DFT results

clean Mo(110) surface, H2 adsorbed on a full inhibitor layer of N,N-dimethylaniline (bound by PhNMe2 → C8H10N* + ½ H2; 2.0 per nm²), 1.54 nm² cell by transition-state theory on r2SCAN+rVV10 (remark: this method missed its lab check on layers' densities and losses) -> log₁₀ of the Arrhenius prefactor for desorption of the intact molecule, in s⁻¹, at 250 °C 12.2, log10 of the molecular desorption rate constant in s⁻¹ at 150 °C 12.5, log10 of the molecular desorption rate constant in s⁻¹ at 250 °C 12.5, log10 of the molecular desorption rate constant in s⁻¹ at 350 °C 12.4, log10 of the molecular desorption rate constant in s⁻¹ at 450 °C 12.4
clean W(110) surface, HfCl4 adsorbed on a full inhibitor layer of iodoethane (bound by EtI → C2H4* + I* + ½ H2; 2.7 per nm²), less one molecule per cell,, 1.48 nm² cell by transition-state theory on r2SCAN+rVV10 (remark: not checked against measurements; the inhibitors move aside, over an unknown barrier; the reference layer relaxed to a lower form; with estimated vibrations) -> log₁₀ of the Arrhenius prefactor for desorption of the intact molecule, in s⁻¹, at 250 °C 18.3, log10 of the molecular desorption rate constant in s⁻¹ at 250 °C -0.4
clean Cu(111) surface, tricarbonyl(trimethylenemethane)ruthenium adsorbed on a full inhibitor layer of 2,2,6,6-tetramethyl-3,5-heptanedione (enol) (bound by Hthd → C11H19O2* + ½ H2; 1.3 per nm²), less one molecule per cell,, 1.48 nm² cell by transition-state theory on r2SCAN+rVV10 (remark: not checked against measurements; the inhibitors move aside, over an unknown barrier; with estimated vibrations) -> log₁₀ of the Arrhenius prefactor for desorption of the intact molecule, in s⁻¹, at 250 °C 18.1, log10 of the molecular desorption rate constant in s⁻¹ at 150 °C 3.1, log10 of the molecular desorption rate constant in s⁻¹ at 250 °C 6.0, log10 of the molecular desorption rate constant in s⁻¹ at 350 °C 7.9